formula, space group, case, functional, remark, result
Co7 Pd3, P-6m2, -, AM05, doubtful: it includes the strain energy of another functional's geometry, formation energy 0.11 eV/atom
Co2 Ni3 Pt1, R-3m, -, r²SCAN, -, computed band gap 0.00 eV
WMoSe3Te, Pmm2, "neutral W-on-Mo antisite (site 1 of 2), 24-atom cell, from the pure elements", HSE, doubtful: it includes the strain energy of another functional's geometry, formation energy 0.36 eV
In2Al3P2As3, Cm, -, r²SCAN, -, lattice constant a 7.047 Å; lattice constant b 4.069 Å; lattice constant c 16.88 Å